Simulation summary

compound	space group	system	functional	remark	result
cubic W (tungsten)	Im-3m	under equibiaxial tensile strain in the (111) plane, relaxed along the normal	DFT-r2SCAN	-	stiffness of the softest long-wavelength acoustic wave (at 10% biaxial strain) 47.9 GPa
bare molybdenum(110)	-	reaction Mo(cht)(CO)3 → Mo(cht)(CO)2* + CO* (Mo(cht)(CO)3 = tricarbonyl(cycloheptatriene)molybdenum) at a full inhibitor layer of aniline (bound by aniline → C6H6N* + ½ H2; 2.6 per nm²), A = 1.54 nm² per cell	optB88-vdW//r2SCAN+rVV10	not checked against measurements; a higher saddle may lie on the way; from a constrained structure, not a true saddle; its electronic state is in doubt	activation barrier (from the adsorbed state) 2.10 eV